Within DFT-LDA, the neutral Sc vacancy in YSc3B8 [P6/mmm] (24-atom cell) is found to have a mean density of states in a window of roughly ±0.4 eV centred on E_F of 0.289 states/eV per atom.